Relaxed structures from a DFT study of N(CH3)2 adsorbed on Si-terminated Mo3Si(110) precovered with 11.8 O per nm²

They can include metastable forms and reference structures, such as a clean host or a free molecule. Learned potentials proposed many of the starting structures, and made any amorphous part.

A slab (C2H6Mo48NO16Si24), relaxed in rev-vdW-DF2 with the first 32 atoms held:
97
Lattice="11.9807 0 0 -3.9936 11.2955 0 0 0 25" pbc="T T F"
Si 5.99 0 6
Si 9.984 1.412 6
Si 1.997 2.824 6
Si 5.99 4.236 6
Si -1.997 5.648 6
Si 1.997 7.06 6
Si 5.99 8.472 6
Si -1.997 9.884 6
Mo 0.499 0.706 6.865
Mo 3.494 0.706 6.865
Mo -0.499 3.53 6.865
Mo 8.486 3.53 6.865
Mo 4.493 6.354 6.865
Mo 7.488 6.354 6.865
Mo 0.499 9.178 6.865
Mo 3.494 9.178 6.865
Mo 7.987 0.706 7.729
Mo 5.99 2.118 7.729
Mo 3.994 3.53 7.729
Mo 1.997 4.942 7.729
Mo 0 6.354 7.729
Mo -1.997 7.766 7.729
Mo 7.987 9.178 7.729
Mo 5.99 10.589 7.729
Mo 1.498 2.118 8.594
Mo 10.483 2.118 8.594
Mo 6.489 4.942 8.594
Mo 9.485 4.942 8.594
Mo 2.496 7.766 8.594
Mo 5.491 7.766 8.594
Mo -1.498 10.589 8.594
Mo 1.498 10.589 8.594
Si 0.042 4.232 9.428
Si 0.028 0.02 9.495
Si 3.945 1.435 9.464
Si 7.933 2.836 9.464
Si 4.001 5.645 9.462
Si 7.989 7.027 9.506
Si 0.016 8.437 9.464
Si 3.99 9.892 9.483
Mo 9.409 0.671 10.348
Mo 6.469 0.758 10.316
Mo 5.437 3.495 10.324
Mo 1.476 6.32 10.269
Mo -1.448 6.383 10.332
Mo 6.519 9.247 10.347
Mo 2.514 3.589 10.361
Mo -2.52 9.119 10.353
Mo 10.007 3.49 10.965
Mo 0.016 10.53 11.029
Mo 4.036 7.724 11.121
Mo -0.021 2.104 11.228
Mo 6.029 6.292 11.212
Mo 2.048 9.22 11.219
Mo 2.035 0.587 11.332
Mo 8.119 4.864 11.32
Mo 4.506 2.021 12.102
Mo 7.447 2.019 12.134
Mo 0.456 4.993 12.071
Mo 8.54 7.631 12.093
Mo 7.459 10.663 12.134
Mo 3.378 4.998 12.229
Mo -0.449 7.575 12.183
Mo 4.487 10.696 12.187
Si 1.851 2.877 12.744
Si 5.872 4.287 12.727
Si 2.074 7.126 12.683
Si 5.841 8.481 12.747
O 8.909 5.738 13.011
O -2.65 10.876 13.124
O 11.364 1.271 13.152
O 2.787 1.625 13.229
Si 9.997 2.221 13.183
O 6.762 7.2 13.225
Si -1.269 9.95 13.215
O 2.626 10.033 13.198
O 7.309 3.786 13.304
Si 1.253 10.96 13.261
O 8.738 1.162 13.536
O -1.853 8.418 13.536
O 5.793 1.217 13.551
O 4.543 3.801 13.566
O 1.865 4.258 13.642
O -0.598 5.878 13.605
O 5.993 9.896 13.604
O 10.066 3.521 14.213
Si 9.982 5.184 14.168
O -0.01 10.415 14.247
N 9.621 5.735 15.72
H -0.843 7.198 15.806
H 8.029 4.353 15.891
C 8.449 5.219 16.419
C -1.731 6.878 16.364
H -2.425 7.736 16.431
H 7.662 5.992 16.495
H 8.72 4.901 17.441
H -1.42 6.607 17.388

A slab (C2H6Mo48NO16Si24), relaxed in rev-vdW-DF2 with the first 32 atoms held:
97
Lattice="11.9807 0 0 -3.9936 11.2955 0 0 0 25" pbc="T T F"
Si 5.99 0 6
Si 9.984 1.412 6
Si 1.997 2.824 6
Si 5.99 4.236 6
Si -1.997 5.648 6
Si 1.997 7.06 6
Si 5.99 8.472 6
Si -1.997 9.884 6
Mo 0.499 0.706 6.865
Mo 3.494 0.706 6.865
Mo -0.499 3.53 6.865
Mo 8.486 3.53 6.865
Mo 4.493 6.354 6.865
Mo 7.488 6.354 6.865
Mo 0.499 9.178 6.865
Mo 3.494 9.178 6.865
Mo 7.987 0.706 7.729
Mo 5.99 2.118 7.729
Mo 3.994 3.53 7.729
Mo 1.997 4.942 7.729
Mo 0 6.354 7.729
Mo -1.997 7.766 7.729
Mo 7.987 9.178 7.729
Mo 5.99 10.589 7.729
Mo 1.498 2.118 8.594
Mo 10.483 2.118 8.594
Mo 6.489 4.942 8.594
Mo 9.485 4.942 8.594
Mo 2.496 7.766 8.594
Mo 5.491 7.766 8.594
Mo -1.498 10.589 8.594
Mo 1.498 10.589 8.594
Si 0.043 4.232 9.428
Si 0.028 0.02 9.495
Si 3.945 1.435 9.464
Si 7.933 2.836 9.464
Si 4.001 5.645 9.462
Si 7.989 7.027 9.505
Si 0.016 8.437 9.464
Si 3.989 9.892 9.483
Mo 9.409 0.671 10.347
Mo 6.469 0.757 10.316
Mo 5.436 3.495 10.324
Mo 1.476 6.319 10.269
Mo -1.448 6.383 10.332
Mo 6.519 9.247 10.347
Mo 2.514 3.589 10.361
Mo -2.52 9.119 10.353
Mo 10.007 3.491 10.965
Mo 0.016 10.53 11.029
Mo 4.036 7.724 11.121
Mo -0.021 2.104 11.227
Mo 6.029 6.292 11.212
Mo 2.048 9.22 11.219
Mo 2.035 0.587 11.331
Mo 8.119 4.865 11.322
Mo 4.506 2.021 12.102
Mo 7.447 2.018 12.134
Mo 0.456 4.994 12.073
Mo 8.54 7.631 12.092
Mo 7.46 10.663 12.133
Mo 3.378 4.998 12.23
Mo -0.449 7.575 12.184
Mo 4.487 10.695 12.187
Si 1.85 2.877 12.744
Si 5.872 4.288 12.727
Si 2.074 7.125 12.683
Si 5.842 8.481 12.746
O 8.91 5.739 13.011
O -2.65 10.876 13.124
O 11.365 1.27 13.152
O 2.787 1.625 13.229
Si 9.997 2.219 13.181
O 6.762 7.2 13.225
Si -1.268 9.951 13.214
O 2.626 10.033 13.198
O 7.31 3.787 13.302
Si 1.253 10.96 13.261
O 8.738 1.161 13.535
O -1.854 8.418 13.535
O 5.793 1.217 13.551
O 4.544 3.801 13.567
O 1.865 4.258 13.643
O -0.6 5.88 13.607
O 5.993 9.896 13.604
O 10.069 3.519 14.211
Si 9.981 5.181 14.169
O -0.01 10.415 14.247
N 9.619 5.716 15.726
H -0.902 7.237 15.801
H 8.089 4.268 15.922
C 8.472 5.16 16.437
C -1.781 6.892 16.357
H -2.507 7.725 16.407
H 7.652 5.899 16.506
H -1.47 6.647 17.388
H 8.76 4.869 17.461

A slab (C2H6Mo48NO16Si24), relaxed in rev-vdW-DF2 with the first 32 atoms held:
97
Lattice="11.9807 0 0 -3.9936 11.2955 0 0 0 25" pbc="T T F"
Si 5.99 0 6
Si 9.984 1.412 6
Si 1.997 2.824 6
Si 5.99 4.236 6
Si -1.997 5.648 6
Si 1.997 7.06 6
Si 5.99 8.472 6
Si -1.997 9.884 6
Mo 0.499 0.706 6.865
Mo 3.494 0.706 6.865
Mo -0.499 3.53 6.865
Mo 8.486 3.53 6.865
Mo 4.493 6.354 6.865
Mo 7.488 6.354 6.865
Mo 0.499 9.178 6.865
Mo 3.494 9.178 6.865
Mo 7.987 0.706 7.729
Mo 5.99 2.118 7.729
Mo 3.994 3.53 7.729
Mo 1.997 4.942 7.729
Mo 0 6.354 7.729
Mo -1.997 7.766 7.729
Mo 7.987 9.178 7.729
Mo 5.99 10.589 7.729
Mo 1.498 2.118 8.594
Mo 10.483 2.118 8.594
Mo 6.489 4.942 8.594
Mo 9.485 4.942 8.594
Mo 2.496 7.766 8.594
Mo 5.491 7.766 8.594
Mo -1.498 10.589 8.594
Mo 1.498 10.589 8.594
Si 0.034 4.224 9.432
Si 0.037 0.013 9.495
Si 3.953 1.446 9.46
Si 7.952 2.826 9.458
Si 4 5.66 9.461
Si 7.994 7.065 9.486
Si 0.005 8.434 9.474
Si 3.993 9.877 9.496
Mo 9.419 0.664 10.348
Mo 6.482 0.796 10.341
Mo 5.434 3.516 10.296
Mo 2.522 3.577 10.321
Mo 1.462 6.308 10.306
Mo -1.467 6.377 10.335
Mo 6.517 9.233 10.34
Mo -2.504 9.128 10.381
Mo 10.02 3.489 11.01
Mo 0.027 10.6 10.977
Mo 0.021 2.064 11.227
Mo 8.059 4.899 11.197
Mo 6.038 6.294 11.179
Mo 4.011 7.69 11.194
Mo 2.026 9.264 11.186
Mo 2.063 0.567 11.384
Mo 4.518 2.111 12.136
Mo 0.435 4.935 12.054
Mo 8.527 7.585 12.115
Mo 7.487 10.66 12.132
Mo 7.375 2.068 12.177
Mo 3.559 4.97 12.161
Mo -0.556 7.576 12.204
Mo 4.471 10.621 12.162
Si 1.913 2.933 12.722
Si 6.074 4.19 12.736
Si 1.863 7.216 12.702
Si 5.939 8.542 12.704
O 8.702 5.681 13.115
O -2.569 10.834 13.068
O 11.353 1.235 13.164
Si 9.94 2.113 13.178
O 3.413 6.838 13.199
O 6.694 7.187 13.22
O 2.608 9.998 13.192
Si 1.21 10.91 13.217
O 2.786 1.661 13.273
Si 10.046 4.739 13.273
O 8.656 1.081 13.504
O 5.744 1.164 13.549
O 4.671 3.849 13.581
O 1.953 4.356 13.572
O -0.707 5.792 13.627
O -1.908 8.385 13.567
O 6.023 9.925 13.615
Si -1.652 9.925 14.142
O -0.046 10.382 14.185
O 9.948 3.399 14.275
H 8.422 8.394 15.534
N -2.254 10.046 15.718
C 8.546 9.301 16.141
H 7.623 9.907 16.059
H 2.912 0.448 16.17
H 1.17 0.638 16.522
C -1.976 11.222 16.535
H 8.659 8.989 17.193
H -1.798 10.922 17.582

A slab (C2H6Mo48NO16Si24), relaxed in rev-vdW-DF2 with the first 32 atoms held:
97
Lattice="11.9807 0 0 -3.9936 11.2955 0 0 0 25" pbc="T T F"
Si 5.99 0 6
Si 9.984 1.412 6
Si 1.997 2.824 6
Si 5.99 4.236 6
Si -1.997 5.648 6
Si 1.997 7.06 6
Si 5.99 8.472 6
Si -1.997 9.884 6
Mo 0.499 0.706 6.865
Mo 3.494 0.706 6.865
Mo -0.499 3.53 6.865
Mo 8.486 3.53 6.865
Mo 4.493 6.354 6.865
Mo 7.488 6.354 6.865
Mo 0.499 9.178 6.865
Mo 3.494 9.178 6.865
Mo 7.987 0.706 7.729
Mo 5.99 2.118 7.729
Mo 3.994 3.53 7.729
Mo 1.997 4.942 7.729
Mo 0 6.354 7.729
Mo -1.997 7.766 7.729
Mo 7.987 9.178 7.729
Mo 5.99 10.589 7.729
Mo 1.498 2.118 8.594
Mo 10.483 2.118 8.594
Mo 6.489 4.942 8.594
Mo 9.485 4.942 8.594
Mo 2.496 7.766 8.594
Mo 5.491 7.766 8.594
Mo -1.498 10.589 8.594
Mo 1.498 10.589 8.594
Si 0.024 4.221 9.422
Si 0.032 0.015 9.495
Si 3.954 1.435 9.473
Si 7.945 2.824 9.455
Si 3.995 5.655 9.457
Si 7.99 7.065 9.479
Si 0.016 8.438 9.472
Si 3.996 9.883 9.486
Mo 6.468 0.793 10.343
Mo 5.435 3.52 10.289
Mo 2.509 3.559 10.329
Mo 1.469 6.294 10.306
Mo -1.46 6.371 10.334
Mo 6.52 9.241 10.341
Mo 9.415 0.668 10.35
Mo -2.512 9.121 10.369
Mo 10.001 3.491 10.999
Mo -0.027 10.57 11.018
Mo 0.01 2.09 11.24
Mo 8.06 4.913 11.185
Mo 6.041 6.298 11.175
Mo 4.013 7.705 11.18
Mo 2.042 9.276 11.175
Mo 2.011 0.708 11.351
Mo 0.502 4.849 12.038
Mo 4.469 2.158 12.11
Mo 3.555 4.965 12.084
Mo 8.53 7.602 12.119
Mo 7.482 10.672 12.136
Mo 7.353 2.081 12.169
Mo -0.539 7.545 12.212
Mo 4.451 10.635 12.16
Si 6.062 4.202 12.742
Si 1.875 7.241 12.705
Si 5.934 8.556 12.701
O 11.299 1.251 13.139
O 2.678 1.799 13.127
O 8.713 5.699 13.105
O -2.633 10.918 13.138
Si 9.884 2.132 13.168
Si 10.053 4.746 13.238
O 3.422 6.843 13.173
O 6.687 7.196 13.208
Si -1.287 9.938 13.208
O 2.587 10.031 13.185
Si 1.213 10.978 13.235
O 8.619 1.086 13.513
O 5.738 1.232 13.545
O 4.624 3.832 13.529
O 2.019 4.501 13.497
Si 1.534 2.902 13.583
O -0.679 5.775 13.599
O -1.909 8.427 13.579
O 6.018 9.94 13.608
O -0.041 10.441 14.237
O 9.916 3.42 14.263
H 1.11 0.563 15.156
N 1.039 2.673 15.191
H 0.841 4.752 15.563
C 0.775 1.377 15.805
H -0.303 1.246 16.008
C 0.645 3.79 16.048
H -0.429 3.731 16.293
H 1.316 1.315 16.765
H 1.222 3.745 16.987

A slab (C2H6Mo48NO16Si24), relaxed in rev-vdW-DF2 with the first 32 atoms held:
97
Lattice="11.9807 0 0 -3.9936 11.2955 0 0 0 25" pbc="T T F"
Si 5.99 0 6
Si 9.984 1.412 6
Si 1.997 2.824 6
Si 5.99 4.236 6
Si -1.997 5.648 6
Si 1.997 7.06 6
Si 5.99 8.472 6
Si -1.997 9.884 6
Mo 0.499 0.706 6.865
Mo 3.494 0.706 6.865
Mo -0.499 3.53 6.865
Mo 8.486 3.53 6.865
Mo 4.493 6.354 6.865
Mo 7.488 6.354 6.865
Mo 0.499 9.178 6.865
Mo 3.494 9.178 6.865
Mo 7.987 0.706 7.729
Mo 5.99 2.118 7.729
Mo 3.994 3.53 7.729
Mo 1.997 4.942 7.729
Mo 0 6.354 7.729
Mo -1.997 7.766 7.729
Mo 7.987 9.178 7.729
Mo 5.99 10.589 7.729
Mo 1.498 2.118 8.594
Mo 10.483 2.118 8.594
Mo 6.489 4.942 8.594
Mo 9.485 4.942 8.594
Mo 2.496 7.766 8.594
Mo 5.491 7.766 8.594
Mo -1.498 10.589 8.594
Mo 1.498 10.589 8.594
Si 0.037 4.234 9.427
Si 0.033 0.019 9.496
Si 3.957 1.434 9.476
Si 7.936 2.829 9.453
Si 4.006 5.662 9.467
Si 7.989 7.052 9.479
Si 0.018 8.432 9.474
Si 3.999 9.873 9.494
Mo 9.419 0.658 10.349
Mo 6.478 0.786 10.34
Mo 5.433 3.515 10.296
Mo 2.516 3.575 10.324
Mo 1.475 6.309 10.307
Mo -1.464 6.37 10.325
Mo 6.522 9.238 10.345
Mo -2.512 9.119 10.362
Mo 9.997 3.473 10.963
Mo -0.003 10.547 11.027
Mo -0.024 2.105 11.239
Mo 8.101 4.888 11.215
Mo 6.069 6.28 11.185
Mo 4.035 7.69 11.199
Mo 2.062 9.257 11.192
Mo 2.037 0.614 11.352
Mo 4.518 2.113 12.134
Mo 0.434 4.976 12.075
Mo 8.553 7.588 12.106
Mo 7.48 10.674 12.141
Mo 7.392 2.073 12.162
Mo 3.557 4.964 12.161
Mo -0.527 7.544 12.21
Mo 4.48 10.631 12.168
Si 1.885 2.945 12.731
Si 6.085 4.183 12.736
Si 1.891 7.222 12.707
Si 5.959 8.529 12.712
O 8.804 5.62 13.027
O -2.642 10.901 13.143
O 11.331 1.263 13.153
O 2.785 1.679 13.246
Si 9.942 2.184 13.162
O 3.434 6.826 13.206
O 6.743 7.184 13.227
Si -1.284 9.939 13.228
O 2.624 10.006 13.201
Si 1.247 10.944 13.249
O 8.674 1.127 13.5
O 5.779 1.197 13.554
O 4.671 3.839 13.569
O 1.957 4.355 13.59
O -0.674 5.804 13.611
O -1.897 8.423 13.579
O 6.023 9.919 13.615
O 9.954 3.457 14.231
Si 9.907 5.122 14.17
O -0.015 10.408 14.242
N 9.539 5.71 15.707
H 7.838 4.457 15.824
H -0.803 7.028 15.857
C 8.297 5.306 16.354
H 7.565 6.135 16.371
C -1.73 6.781 16.389
H -2.345 7.697 16.451
H 8.486 4.987 17.393
H -1.47 6.469 17.416

A slab (Mo48O16Si24), relaxed in rev-vdW-DF2 with the first 32 atoms held:
88
Lattice="11.9807 0 0 -3.9936 11.2955 0 0 0 25" pbc="T T F"
Si 5.99 0 6
Si 9.984 1.412 6
Si 1.997 2.824 6
Si 5.99 4.236 6
Si -1.997 5.648 6
Si 1.997 7.06 6
Si 5.99 8.472 6
Si -1.997 9.884 6
Mo 0.499 0.706 6.865
Mo 3.494 0.706 6.865
Mo -0.499 3.53 6.865
Mo 8.486 3.53 6.865
Mo 4.493 6.354 6.865
Mo 7.488 6.354 6.865
Mo 0.499 9.178 6.865
Mo 3.494 9.178 6.865
Mo 7.987 0.706 7.729
Mo 5.99 2.118 7.729
Mo 3.994 3.53 7.729
Mo 1.997 4.942 7.729
Mo 0 6.354 7.729
Mo -1.997 7.766 7.729
Mo 7.987 9.178 7.729
Mo 5.99 10.589 7.729
Mo 1.498 2.118 8.594
Mo 10.483 2.118 8.594
Mo 6.489 4.942 8.594
Mo 9.485 4.942 8.594
Mo 2.496 7.766 8.594
Mo 5.491 7.766 8.594
Mo -1.498 10.589 8.594
Mo 1.498 10.589 8.594
Si 0.031 4.226 9.432
Si 0.029 0.015 9.493
Si 3.957 1.433 9.474
Si 7.948 2.824 9.458
Si 4 5.66 9.46
Si 7.982 7.063 9.477
Si 0.012 8.438 9.465
Si 3.995 9.88 9.493
Mo 9.417 0.668 10.348
Mo 6.473 0.79 10.341
Mo 5.435 3.518 10.296
Mo 2.519 3.573 10.322
Mo 1.462 6.308 10.302
Mo -1.476 6.386 10.331
Mo 6.516 9.24 10.347
Mo -2.52 9.123 10.37
Mo 10.008 3.498 11.009
Mo -0.006 10.547 11.028
Mo -0.005 2.084 11.233
Mo 8.055 4.909 11.191
Mo 6.036 6.298 11.181
Mo 4.013 7.696 11.192
Mo 2.046 9.257 11.19
Mo 2.03 0.614 11.352
Mo 4.516 2.117 12.131
Mo 0.441 4.938 12.051
Mo 8.523 7.605 12.12
Mo 7.477 10.673 12.146
Mo 7.373 2.075 12.17
Mo 3.559 4.971 12.154
Mo -0.556 7.563 12.212
Mo 4.463 10.633 12.163
Si 1.894 2.948 12.731
Si 6.077 4.196 12.742
Si 1.868 7.208 12.701
Si 5.931 8.554 12.71
O 8.692 5.699 13.108
O -2.645 10.911 13.141
O 11.324 1.26 13.156
O 2.787 1.681 13.249
Si 9.915 2.134 13.192
O 3.42 6.835 13.194
O 6.686 7.194 13.208
Si -1.291 9.944 13.24
O 2.611 10.008 13.193
Si 10.034 4.757 13.265
Si 1.238 10.949 13.255
O 8.64 1.091 13.509
O 5.775 1.202 13.55
O 4.664 3.842 13.567
O 1.959 4.373 13.573
O -0.718 5.817 13.606
O -1.917 8.433 13.581
O 6.015 9.939 13.615
O -0.021 10.416 14.247
O 9.931 3.427 14.278
